Calculated properties

1. As vacancy near the HfO₂/Ga-terminated GaAs(001) interface, 1.8 Å into the GaAs from interface 1, the upper cation-terminated (001) face of GaAs against HfO₂, site bonded to 4 Ga: DFT (r2SCAN) (remark: one site in one model; a metastable level in HSE06; the same calculation in HSE06 missed its lab check) transition level above valence band of GaAs (+3/+2) 0.12 eV
2. an As vacancy near the interface of pseudomorphic Al0.25Ga0.75As on GaAs(001), 7.8 Å into the Al0.25Ga0.75As from interface 2, at a site bonded to 1 Al + 3 Ga: TASK (remark: one site in one model; one charge is only metastable; the same calculation in HSE06 missed its lab check) transition level above valence band of GaAs (+3/+2) -0.12 eV, transition level above valence band of GaAs (+3/+1) -0.31 eV, transition level above valence band of GaAs (+2/+1) -0.51 eV